| Crystal | Case | Method | Remark | Energy relative to the polar Pca21 film [meV per formula unit] |
|---|---|---|---|---|
| polar orthorhombic (Pca21) Hf0.5Zr0.5O2 with Ti on 12.5% of the cation sites | clamped to the polar phase's (001) plane at 0% biaxial strain, in its own lowest orientation, one quasi-random Hf14Zr14Ti4O64 cell | r²SCAN+rVV10 | not checked against measurements | 0.0 |
| polar o-Hf$_{0.5}$Zr$_{0.5}$O$_2$ with 3.12% of the cations replaced by Ba and 1.56% of the O sites left vacant as compensation | epitaxially strained to the (001) plane of the polar phase at +2% biaxial strain, in its own lowest-energy orientation, single Zr$_{16}$Hf$_{15}$BaO$_{63}$ SQS | HSE06 on r²SCAN+rVV10 geometries | not checked against measurements | -14.0 |
| Ca-doped monoclinic Hf$_{0.5}$Zr$_{0.5}$O$_2$ (P21/c) with Ca on 6.25% of cation sites and charge-compensating vacancies on 3.12% of O sites | epitaxially strained to the (001) plane of the polar phase at +2% biaxial strain, in its own lowest-energy orientation, single Hf$_{15}$Zr$_{15}$Ca$_2$O$_{62}$ SQS | HSE06 on r²SCAN+rVV10 geometries | not checked against measurements | -79.1 |
| HfO$_2$ + 6.25 at.% Gd (cation basis), orthorhombic Pbca, antipolar, with 1.56% of O sites empty to balance the dopant charge | epitaxially strained to the (001) plane of the polar phase at -1% biaxial strain, in its own lowest-energy orientation, single Hf$_{30}$Gd$_2$O$_{63}$ SQS | GGA-PBEsol | not checked against measurements | -15.1 |
| Be-doped monoclinic ZrO$_2$ (P21/c) with Be on 3.12% of cation sites and charge-compensating vacancies on 1.56% of O sites | epitaxially strained to the (001) plane of the polar phase at +2% biaxial strain, in its own lowest-energy orientation, single Zr$_{31}$BeO$_{63}$ SQS | r²SCAN | not checked against measurements | -84.8 |
| polar o-ZrO$_2$ with 6.25% of the cations replaced by Nd and 1.56% of the O sites left vacant as compensation | epitaxially strained to the (001) plane of the polar phase at +2% biaxial strain, in its own lowest-energy orientation, single Zr$_{30}$Nd$_2$O$_{63}$ SQS | LDA | not checked against measurements | -12.7 |
| monoclinic (P21/c) ZrO2 with Sn on 6.25% of the cation sites | clamped to the polar phase's (001) plane at -2% biaxial strain, in its own lowest orientation, one quasi-random Zr30Sn2O64 cell | GGA-PBEsol | not checked against measurements | -39.5 |